First-principles data

Task: estimate the r2SCAN with HSE06 band edges result for the V_K defect in tetragonal KBi4F13 in I-4 (under the most favorable growth conditions for the defect) (remark: further charges may be stable).
Answer: formation energy with Fermi level in mid gap -1.02 eV

Task: estimate the DFT (r2SCAN) result for a neutral Co vacancy in CoSi2 in Cmce (Co-rich).
Answer: defect formation energy 2.1 eV